{"compound": "Pd-Pb compound Pd₃Pb", "space_group": "Pm3̄m", "method": "GGA-PBE", "lattice parameter a [angstrom]": 4.112, "experiment": "a = 4.024 Å (cubic (fcc))"}